Computed values

| Compound | Symmetry | Theory | Theoretical minimum direct band gap [eV] |
|---|---|---|---|
| In2TeSe | R3m, No. 160 | r²SCAN+D3(BJ) | 0.570 |